Task: estimate the DFT (PBEsol) result for MnSi2 (I4/mmm, tetragonal).
Answer: compression modulus 199 GPa

Q: What does band alignment (HSE06, as a correction to r²SCAN+rVV10) give for the (110) surface of Mg3CdTe4 (I-42m) (against: water)?
A: The band-edge margin for hydrogen production at pH 7 with the HSE06 hybrid functional is 0.80 eV, the OER driving force of photogenerated holes at pH 7 from HSE06 is 0.97 eV and the HSE06 limiting driving force for water splitting at pH 7 on the most stable surface is 0.80 eV.

Task: estimate the r²SCAN+rVV10 result for Mo2W3Mg4N10H2 (Cmcm, orthorhombic).
Answer: theoretical density 8.48 g cm⁻³, decomposition energy ΔEd (compound minus competing phases) 69 meV/atom and E_coh 5.56 eV/atom

Task: estimate the DFT (r2SCAN) result for double perovskite TaGaCa2O6(001).
Answer: surface energy per unit area 1.39 J/m2